crystal & case & theory & remark & result \\
\hline
a parallel bilayer of GaSe in AbbA BccB stacking & under a vertical pressure of 4 GPa, sites lettered from the bottom, anions in capitals & rev-vdW-DF2 & not checked against measurements & valence band maximum relative to the vacuum above -5.451 eV; conduction band minimum relative to the vacuum above -4.324 eV \\
extra cobalt atom in a low-density model of amorphous SiO$_2$ & Fermi level at mid-gap & HSE06 on r2SCAN geometries & not checked against measurements; the glass is a bond-switching model; a higher charge may be more stable & most stable charge state 1 e \\
HfBr$_2$* → HfBr* + Br* on Hf/N-terminated HfN(100) & - & harmonic transition-state theory on RPBE//rev-vdW-DF2 & - & log10 of the forward rate constant in s⁻¹ (200 °C) 1.1; log10 of the forward rate constant in s⁻¹ (300 °C) 3.1; log10 of the forward rate constant in s⁻¹ (400 °C) 4.5; log10 of the backward rate constant in s⁻¹ (300 °C, per site at unit coverages) 8.4 \\
the reaction RuCp2* → Ru(cyclo[CCHCHCHCH])(Cp)* + H* on Ru(10-15) precovered with 11.8 H per nm² & 1.69 nm² cell & RPBE//rev-vdW-DF2 & it binds differently on the clean surface & energy of the transition state less that on the clean surface, both relative to the gas 1.88 eV \\